gallium mononitride (GaN), Co dopant on a Ga site, charge 0, spin 2, about Cs symmetry, nucleus: Ga with 4 N at 1.94 to 1.95 Å, 3.18 Å from the atom with the most spin, mean of 2 alike, the lower in isotropic coupling's size of 2 such | HSE (remark: the isotropic part lacks core polarization) | isotropic hf interaction constant a of ⁶⁹Ga 0.95 MHz | Ga-69 dipolar hyperfine constant A_dip (A∥ = A_iso + 2A_dip) 0.79 MHz